formula; symmetry; system; method; result
barium ruthenium arsenide BaRu2As2; -; (101)-oriented slab, thickness ≈ 8 Å, indices referred to the ordered cell, Sb substituted for the outermost As; r2SCAN; work function Φ 4.43 eV
SbSeO; C2; -; rVV10; average interlayer distance d 4.212 Å